Calculated properties

- c-Si, zinc at a substitutional site paired with chromium at an interstitial site (Zn<sub>Si</sub>–Cr<sub>i</sub>), net spin moment: 4 μB for charge 0, 5 μB for charge -1: HSE06 (remark: such values missed their lab check) structural relaxation energy of the q = 0 state from the atomic positions of the q = -1 state 0.09 eV, S<sub>HR</sub> in charge state 0, from the geometry of charge state -1 4.4, effective phonon energy at charge 0, 0/-1 configuration coordinate 20 meV, structural relaxation energy of the q = -1 state from the atomic positions of the q = 0 state 0.09 eV, S<sub>HR</sub> in charge state -1, from the geometry of charge state 0 4.4, effective phonon energy at charge -1, 0/-1 configuration coordinate 20 meV
- beta-Ga2O3 (C2/m), P on O's site, on the O site with 3 Ga neighbours at a mean 1.91 Å, net spin 0 μB at charge +1 and 1 μB at charge 0, in a metastable form at charge +1: HSE06 (remark: a lower electronic state was found; one charge is never the lowest (negative U); such values missed their lab check) structural relaxation energy of the q = +1 state from the atomic positions of the q = 0 state 2.31 eV
- 4H-SiC, substitutional germanium impurity at the silicon site paired with a missing carbon atom (Ge<sub>Si</sub>–v<sub>C</sub>), Si on h and C on k, m = 0 μB at charge 0, m = 1 μB at charge -1, q = -1 in a metastable configuration: DD-r²SCAN (remark: such values missed their lab check) structural relaxation energy of the q = 0 state from the atomic positions of the q = -1 state 0.58 eV, S<sub>HR</sub> in charge state 0, from the geometry of charge state -1 15, effective phonon energy at charge 0, 0/-1 configuration coordinate 34 meV, structural relaxation energy of the q = -1 state from the atomic positions of the q = 0 state 0.55 eV, S<sub>HR</sub> in charge state -1, from the geometry of charge state 0 15, effective phonon energy at charge -1, 0/-1 configuration coordinate 33 meV
- InGaZnO4 (P2/m), Ga on Zn's site next to interstitial O, with its cations ordered, net spin 1 μB at charge 0 and 0 μB at charge -1: HSE06 (remark: one charge is never the lowest (negative U); such values missed their lab check) structural relaxation energy of the q = 0 state from the atomic positions of the q = -1 state 1.23 eV, S<sub>HR</sub> in charge state 0, from the geometry of charge state -1 43, effective phonon energy at charge 0, 0/-1 configuration coordinate 25 meV, structural relaxation energy of the q = -1 state from the atomic positions of the q = 0 state 1.77 eV, S<sub>HR</sub> in charge state -1, from the geometry of charge state 0 60, effective phonon energy at charge -1, 0/-1 configuration coordinate 27 meV
- ferroelectric orthorhombic HfO<sub>2</sub>, substitutional indium impurity at the hafnium site (In<sub>Hf</sub>), net spin moment: 1 μB for charge -2, 0 μB for charge -3: HISS (remark: one charge is never the lowest (negative U); the same atoms are lower as another defect; such values missed their lab check) structural relaxation energy of the q = -2 state from the atomic positions of the q = -3 state 1.61 eV, S<sub>HR</sub> in charge state -2, from the geometry of charge state -3 76, effective phonon energy at charge -2, -2/-3 configuration coordinate 18 meV, structural relaxation energy of the q = -3 state from the atomic positions of the q = -2 state 1.50 eV, S<sub>HR</sub> in charge state -3, from the geometry of charge state -2 55, effective phonon energy at charge -3, -2/-3 configuration coordinate 24 meV
- beta-Si<sub>3</sub>N<sub>4</sub> (No. 176), substitutional germanium impurity at the silicon site paired with a substitutional germanium impurity at the silicon site (Ge<sub>Si</sub>–Ge<sub>Si</sub>), net spin moment: 0 μB for charge 0, 1 μB for charge -1: r2SCAN (remark: one charge is never the lowest (negative U); the pair isn't bound at some charges; such values missed their lab check) structural relaxation energy of the q = 0 state from the atomic positions of the q = -1 state 1.65 eV, S<sub>HR</sub> in charge state 0, from the geometry of charge state -1 36, effective phonon energy at charge 0, 0/-1 configuration coordinate 42 meV, effective phonon energy at charge -1, 0/-1 configuration coordinate 39 meV, photoluminescence linewidth at 0 K for recombination of a valence-band hole with the defect in charge state -1 0.68 eV
- rutile TiO<sub>2</sub>, substitutional mercury impurity at the titanium site (Hg<sub>Ti</sub>), N↑ − N↓ equivalent to 0 μB at q = 0 and 1 μB at q = -1, higher-lying local minimum at q = 0: r2SCAN (remark: one charge is never the lowest (negative U); depends on the cell's size; such values missed their lab check) structural relaxation energy of the q = 0 state from the atomic positions of the q = -1 state 0.64 eV, S<sub>HR</sub> in charge state 0, from the geometry of charge state -1 11, effective phonon energy at charge 0, 0/-1 configuration coordinate 47 meV, structural relaxation energy of the q = -1 state from the atomic positions of the q = 0 state 0.83 eV, S<sub>HR</sub> in charge state -1, from the geometry of charge state 0 15, effective phonon energy at charge -1, 0/-1 configuration coordinate 47 meV
- cubic diamond (C), arsenic-vacancy complex (As<sub>C</sub>–v<sub>C</sub>), net spin moment: 2 μB for charge +1, 1 μB for charge 0: HSE06 (remark: such values missed their lab check) structural relaxation energy of the q = +1 state from the atomic positions of the q = 0 state 0.09 eV, S<sub>HR</sub> in charge state +1, from the geometry of charge state 0 0.81, effective phonon energy at charge +1, +1/0 configuration coordinate 107 meV, structural relaxation energy of the q = 0 state from the atomic positions of the q = +1 state 0.09 eV, S<sub>HR</sub> in charge state 0, from the geometry of charge state +1 0.79, effective phonon energy at charge 0, +1/0 configuration coordinate 109 meV
- wurtzite AlN (No. 186), substitutional oxygen impurity at the nitrogen site (O<sub>N</sub>), net spin moment: 1 μB for charge 0, 0 μB for charge -1: r2SCAN (remark: one charge is never the lowest (negative U); such values missed their lab check) structural relaxation energy of the q = 0 state from the atomic positions of the q = -1 state 1.53 eV
- hexagonal La<sub>2</sub>O<sub>3</sub>, substitutional nitrogen impurity at the oxygen site (N<sub>O</sub>), N↑ − N↓ equivalent to 0 μB at q = +1 and 1 μB at q = 0, higher-lying local minimum at q = 0: HSE06 (remark: one charge is never the lowest (negative U); such values missed their lab check) structural relaxation energy of the q = +1 state from the atomic positions of the q = 0 state 1.11 eV, S<sub>HR</sub> in charge state +1, from the geometry of charge state 0 45, effective phonon energy at charge +1, +1/0 configuration coordinate 20 meV, structural relaxation energy of the q = 0 state from the atomic positions of the q = +1 state 1.05 eV, S<sub>HR</sub> in charge state 0, from the geometry of charge state +1 43, effective phonon energy at charge 0, +1/0 configuration coordinate 20 meV
- wurtzite GaN (No. 186), substitutional arsenic impurity at the nitrogen site paired with a substitutional boron impurity at the gallium site (As<sub>N</sub>–B<sub>Ga</sub>), net spin moment: 1 μB for charge +1, 0 μB for charge 0: DD-r²SCAN (remark: such values missed their lab check) structural relaxation energy of the q = +1 state from the atomic positions of the q = 0 state 0.57 eV, S<sub>HR</sub> in charge state +1, from the geometry of charge state 0 11, effective phonon energy at charge +1, +1/0 configuration coordinate 45 meV, structural relaxation energy of the q = 0 state from the atomic positions of the q = +1 state 0.77 eV, S<sub>HR</sub> in charge state 0, from the geometry of charge state +1 12, effective phonon energy at charge 0, +1/0 configuration coordinate 59 meV
- α-Al<sub>2</sub>O<sub>3</sub>, substitutional platinum impurity at the aluminum site (Pt<sub>Al</sub>), net spin moment: 1 μB for charge -2, 0 μB for charge -3: HISS (remark: one charge is never the lowest (negative U); such values missed their lab check) structural relaxation energy of the q = -2 state from the atomic positions of the q = -3 state 1.69 eV, S<sub>HR</sub> in charge state -2, from the geometry of charge state -3 69, effective phonon energy at charge -2, -2/-3 configuration coordinate 20 meV, structural relaxation energy of the q = -3 state from the atomic positions of the q = -2 state 1.74 eV, S<sub>HR</sub> in charge state -3, from the geometry of charge state -2 58, effective phonon energy at charge -3, -2/-3 configuration coordinate 24 meV
- HfZrO4 (Pc), C on O's site, on the O site with 2 Hf + 2 Zr neighbours at a mean 2.19 Å, net spin 0 μB at charge +2 and 1 μB at charge +1, in a metastable form at charge +1: DD-r²SCAN (remark: it has rearranged away from the named sites; one charge is never the lowest (negative U); such values missed their lab check) structural relaxation energy of the q = +2 state from the atomic positions of the q = +1 state 1.13 eV, S<sub>HR</sub> in charge state +2, from the geometry of charge state +1 37, effective phonon energy at charge +2, +2/+1 configuration coordinate 25 meV, structural relaxation energy of the q = +1 state from the atomic positions of the q = +2 state 1.06 eV, S<sub>HR</sub> in charge state +1, from the geometry of charge state +2 33, effective phonon energy at charge +1, +2/+1 configuration coordinate 26 meV
- wurtzite ZnO (No. 186), substitutional arsenic impurity at the oxygen site (As<sub>O</sub>), net spin moment: 0 μB for charge +3, 1 μB for charge +2: HISS (remark: it has rearranged away from the named sites; the same atoms are lower as another defect; a lower electronic state was found; one charge is never the lowest (negative U); such values missed their lab check) structural relaxation energy of the q = +3 state from the atomic positions of the q = +2 state 2.08 eV
- cubic CdTe, substitutional osmium impurity at the cadmium site (Os<sub>Cd</sub>), net spin moment: 0 μB for charge +2, 1 μB for charge +1: r2SCAN (remark: such values missed their lab check) structural relaxation energy of the q = +2 state from the atomic positions of the q = +1 state 0.22 eV, S<sub>HR</sub> in charge state +2, from the geometry of charge state +1 25, effective phonon energy at charge +2, +2/+1 configuration coordinate 8 meV, structural relaxation energy of the q = +1 state from the atomic positions of the q = +2 state 0.22 eV, S<sub>HR</sub> in charge state +1, from the geometry of charge state +2 24, effective phonon energy at charge +1, +2/+1 configuration coordinate 8 meV
- α-quartz SiO<sub>2</sub>, boron at an interstitial site (B<sub>i</sub>), N↑ − N↓ equivalent to 1 μB at q = +2 and 0 μB at q = +1, higher-lying local minimum at q = +1: HSE06 (remark: one charge is never the lowest (negative U); such values missed their lab check) structural relaxation energy of the q = +2 state from the atomic positions of the q = +1 state 3.21 eV, structural relaxation energy of the q = +1 state from the atomic positions of the q = +2 state 2.42 eV